Computed values

Compound; Space group; Case; Functional; Remark; Result
CsRbAgSb; No. 40; -1.5% biaxial strain in the (001) plane; PBEsol; without LO-TO splitting; highest phonon wavenumber at q = 0 (without LO–TO splitting) 198 cm⁻¹
ZrTaSnSe6; No. 156; -; HSE06+D3(BJ); -; B0 46 GPa
La6Al3Zn2Cd; Cmmm; -; r2SCAN+D4+SOC; -; formation energy from the elements -0.36 eV per atom
VZn3; No. 63; -; TM; doubtful: it includes the strain energy of another functional's geometry; relative total energy (Pm-3m phase taken as zero) 117.6 meV atom⁻¹
Be2Zn3CdSeS3Te2; No. 1; -; r2SCAN+SOC; -; formation energy from the elements -0.76 eV per atom
SrCr2F6; No. 162; -; PBEsol+DMFT; -; calculated bandgap energy 2.82 eV
Cs2Na2Mg4SbAs3; No. 107; -3.6% biaxial strain in the (001) plane, other dimensions held; PBEsol; -; calculated bandgap energy 0.92 eV
MgIn2SiO6; No. 148; -; PBE0; -; B0 162 GPa